At the r2SCAN level, substitutional Cl on Ti sites at the (101) twin boundary in C54 TiSi2 (1.24 solute atoms per nm², with a the shortest axis and c the longest) (remark: not checked against measurements) shows a segregation energy at the most favourable site relative to the corresponding bulk TiSi2 site, negative if bound of -0.29 eV.